DFT results

formula, symmetry, system, theory, cell volume per atom [Å^3/atom]
tetragonal Ba4Zr3O10 (barium zirconium oxide), "I4/mmm, no. 139", under 12 GPa pressure, SevenNet-l3i5+D3(BJ) (machine-learned potential), 14.8
orthorhombic intermetallic La3Cu, "Imm2, no. 44", -, PBEsol, 28.3